Computed values

| Crystal | Symmetry | System | Method | Result |
|---|---|---|---|---|
| CuAl5O9 | P321 | - | HSE06 | calculated band gap E_g 2.80 eV |
| CrNiMgO4 | P4_122, No. 91 | - | r2SCAN+U | calculated band gap E_g 0.39 eV |
| ZnPdRuTe | P-4m2, No. 115 | - | r2SCAN | mass per unit volume 8.41 g cm⁻³; decomposition energy (negative if stable) 268 meV atom⁻¹; cohesive energy per atom 3.71 eV/atom; N(E_F) 0.44 per eV per atom |
| ZrCuHg | Pnma | (001) surface | the study of adsorption in HSE06+D4 (starting from r2SCAN's structures) | adsorption energy ΔE_H calculated with HSE06+D4 -0.69 eV; HSE06-D4 adsorption energy of OH -0.75 eV; difference in adsorption energies (H minus OH) at the HSE06-D4 level 0.06 eV |
| Ga2Ni(211) slab | I4/mmm, No. 139 | no spin | r2SCAN | specific surface energy 1.38 J m-2 |
| CrLu2O6 | C2/c, No. 15 | - | r2SCAN | V/N 11.7 Å³ per atom |
| CoTe3(100) slab | P2_1/c, No. 14 | no spin | r2SCAN+rVV10 | specific surface energy 0.48 J m-2 |
| Cs15Ca16CrI16Br32 | Cm | - | r2SCAN0 | mass per unit volume 3.84 g cm⁻³ |
| Ta4Hf4Si9As3SeS3 | P4mm, No. 99 | - | r2SCAN | calculated band gap E_g 0.00 eV |
| Zn7Fe40Ti | P-42m, No. 111 | - | r2SCAN | calculated band gap E_g 0.00 eV |
| Ta4TiSc3C8 | C2/m, No. 12 | - | r2SCAN | B_0 263 GPa |
| Cu6PtO8 | Immm | - | r2SCAN | heat of formation -0.70 eV/atom |
| BiW2Nb4Na | P4/nmm, No. 129 | - | r2SCAN+rVV10 | shear modulus G 25 GPa; Young's modulus (Y) 68 GPa |
| Ba2PdH4 | P21/c | (111) surface | r2SCAN+rVV10 | specific surface energy 0.64 J m-2 |
| Pb21CoV6O28(PO4)7 | R3 | - | r2SCAN+rVV10 | mass per unit volume 7.54 g cm⁻³; decomposition energy (negative if stable) 27 meV atom⁻¹; cohesive energy per atom 5.12 eV/atom |
| PdHf15O32 | C2 | (100) surface | r2SCAN | specific surface energy 1.99 J m-2 |